The reaction Si-CH3 + HF → Si-F + CH4 of one molecule with one Si-CH3 bond in low-k organosilicate glass (SiCOH) with a 1:1 CH3:Si ratio (Si22C22O33H66 supercell) (at one 1.84 Å bond picked as typical, with the attacked Si bonded to 3 O and 1 C, and the leaving C to 3 H and 1 Si at angles of 110°, 111° and 113° to the bond) was studied in r2SCAN+rVV10 (remark: barely checked against measurements; the glass is a bond-switching model; probably about 0.2 eV too low, to judge by coupled cluster on molecules), where its transition-state energy (relative to the free gas and the empty glass) equals 1.43 eV and its activation barrier (from the molecule's lowest state beside the bond) equals 1.97 eV. The reaction N-H* + GeCl4 → N-GeCl3* + HCl on amorphous Si3N4 with 4.3 NH2 and 4.3 NH per nm² (1.16 nm² cell) was studied in r2SCAN+rVV10 (remark: this method missed its lab check on barriers; its edge-sharing tetrahedra may be unusually reactive; one patch of a glass that a learned potential made; the slab has a lower form), where its transition-state energy (relative to the separated reactants) equals -0.38 eV. The reaction O-H* + AlCl3 → O-AlCl2* + HCl at a full inhibitor layer of (dimethylamino)trimethylsilane (bound by SiMe3(NMe2) + H* → SiC3H9* + C2H7N; 2.8 per nm²) on amorphous SiO2 surface with an OH density of 4.1 nm⁻² (1.45 nm² cell) was studied in ωB97M-V//r2SCAN+rVV10 (remark: not checked against measurements; one patch of a glass that a learned potential made; the slab has a lower form), where its transition-state energy (relative to the separated reactants) equals 0.32 eV, its activation barrier (from the adsorbed state) equals 1.19 eV, its shift of the transition-state energy by the inhibitor (inhibited less uninhibited surface, each at its best site) equals 1.37 eV and its reaction energy (from the separated reactants to the separated products) equals -0.61 eV. Within r2SCAN+rVV10, the reaction HfCp(NMe2)3 → C11H22HfN3* + H* (by C-H scission; HfCp(NMe2)3 = (cyclopentadienyl)tris(dimethylamido)hafnium) at a full inhibitor layer of trimethoxy(propyl)silane (bound by Si(nPr)(OMe)3 → SiC6H15O3* + ½ H2; 1.9 per nm²), less one molecule per cell, on Ru(0001) (clean surface) (1.57 nm² cell) (remark: not checked against measurements) is found to have a transition-state energy (relative to the separated reactants) of -1.36 eV, an activation barrier (from the adsorbed state) of 0.65 eV, a shift of the transition-state energy by the inhibitor (inhibited less uninhibited surface, each at its best site) of 1.69 eV and a reaction energy (from the separated reactants to the adsorbed products) of -2.19 eV. Within r2SCAN+rVV10, the reaction [C4H9S]* + MoCl5 → Cl* + [C4H9S]MoCl4 at a full inhibitor layer of butanethiol (bound by BuSH + OH* → C4H9S* + H2O; 5.7 per nm²) on wurtzite-type CoO(0001) surface with a bridging OH coverage of 5.7 nm⁻² (model of the native oxide of Co) (1.40 nm² cell) (remark: not checked against measurements; a higher saddle may lie on the way; from a constrained structure, not a true saddle; its electronic state is in doubt) is found to have a transition-state energy (relative to the separated reactants) of 0.97 eV and an activation barrier (from the adsorbed state) of 1.72 eV. The reaction Al-O + H2 → Al-H + H-O of one molecule with one Al-O bond in Al2O3 glass (at one 1.83 Å bond picked as typical, with the attacked Al bonded to 5 O, and the leaving O to 3 Al at angles of 98° and 107° to the bond) was studied in rev-vdW-DF2 on r2SCAN+rVV10 geometries (remark: barely checked against measurements; a learned potential made the glass; probably about 0.2 eV too low, to judge by coupled cluster on molecules; the search is unsure in glasses with a metal), where its transition-state energy (relative to the free gas and the empty glass) equals 2.64 eV. The reaction [C2H5O]* + RuCp2 → C5H5* + [C2H5O]Ru(C5H5) (RuCp2 = bis(cyclopentadienyl)ruthenium) at a full inhibitor layer of ethanol (bound by EtOH → C2H5O* + ½ H2; 4.7 per nm²), less one molecule per cell, on Cu(111) (clean surface) (1.48 nm² cell) was studied in rev-vdW-DF2//r2SCAN+rVV10 (remark: not checked against measurements; a lower path may exist; an inhibitor lifts off the surface, over an unknown barrier; from a constrained structure, not a true saddle; the true top may be higher), where its transition-state energy (relative to the separated reactants) equals 2.27 eV and its activation barrier (from the adsorbed state) equals 2.75 eV. The reaction [O]* + MoCl5 → Cl* + [O]MoCl4 at a full inhibitor layer of CF3COOH (bound by CF3COOH → C2OF3* + O* + ½ H2; 3.9 per nm²) on Mo(110) (clean surface) (1.54 nm² cell) was studied in rev-vdW-DF2//r2SCAN+rVV10 (remark: not checked against measurements), where its transition-state energy (relative to the separated reactants) equals 0.01 eV, its activation barrier (from the adsorbed state) equals 0.57 eV, its reaction energy (from the separated reactants to the adsorbed products) equals -0.12 eV and its reaction energy (from the separated reactants to the separated products) equals 0.34 eV.